Simulation summary

According to DFT-PBEsol, Ga₆AsSb₅ (No. 8) (under biaxial strain of +1% in the (001) plane) has an energy relative to the unstrained cell of 1.709 meV/atom and a mean in-plane stress, positive in tension of 1.094 GPa.
According to PET-OMAD-S (machine-learned potential), indium yttrium aluminum nitride (InYAl₂N₄) (No. 111) (under biaxial strain of +1% in the (110) plane) has an energy relative to the unstrained cell of 2.313 meV/atom and a mean in-plane stress, positive in tension of 2.791 GPa.
At the DFT-PBE level, gallium aluminum nitride (GaAl₅N₆) (No. 157) (under biaxial strain of +2% in the (11-20) plane) shows an energy relative to the unstrained cell of 10.28 meV/atom and a mean in-plane stress, positive in tension of 7.517 GPa.
According to DFT-PBEsol, Cd₂SSe (No. 156) (under biaxial strain of +1.5% in the (11-20) plane) has an energy relative to the unstrained cell of 2.503 meV/atom and a mean in-plane stress, positive in tension of 1.157 GPa.
At the MACE-MPA-0 (machine-learned potential) level, tetragonal YC2 (I4/mmm) (+3% biaxial strain in the (100) plane, other dimensions held) shows an energy relative to the unstrained cell of 23.79 meV/atom and a mean in-plane stress, positive in tension of 8.319 GPa.
According to PET-MAD-S 1.6 (machine-learned potential), tungsten molybdenum oxide (WMoO₆) (No. 74) (under biaxial strain of +1.5% in the (001) plane) has an energy relative to the unstrained cell of 7.215 meV/atom and a mean in-plane stress, positive in tension of 5.490 GPa.
According to MACE-MPA-0 (machine-learned potential), B27 TiSi (under biaxial strain of +1.5% in the (010) plane) has an energy relative to the unstrained cell of 5.089 meV/atom and a mean in-plane stress, positive in tension of 3.573 GPa.
At the MACE-MPA-0 (machine-learned potential) level, Ti2HfO5 (Cm) (+1.2% biaxial strain in the (001) plane) shows an energy relative to the unstrained cell of 1.654 meV/atom and a mean in-plane stress, positive in tension of 1.795 GPa.
At the DFT-PBEsol level, anatase TiO₂ (under biaxial strain of +1.5% in the (001) plane) shows an energy relative to the unstrained cell of 4.391 meV/atom and a mean in-plane stress, positive in tension of 4.346 GPa.
At the DFT-PBEsol level, barium strontium tin oxide (BaSr₂Sn₃O₉) (No. 123) (under biaxial strain of +1.5% in the (001) plane) shows an energy relative to the unstrained cell of 5.748 meV/atom and a mean in-plane stress, positive in tension of 4.647 GPa.
According to CHGNet 0.3.0 (machine-learned potential), indium tungsten oxide (In₆WO₁₂) (No. 148) (+2% strain along the [11-20] axis, no transverse cell relaxation) has an energy relative to the unstrained cell of 2.877 meV/atom and a uniaxial stress, positive in tension of 3.584 GPa.
At the DFT (LDA) level, zirconium oxide (ZrO₂) (No. 137) (under uniaxial strain of +2.4% in the [110] direction) shows an energy relative to the unstrained cell of 8.810 meV/atom and a uniaxial stress, positive in tension of 10.86 GPa.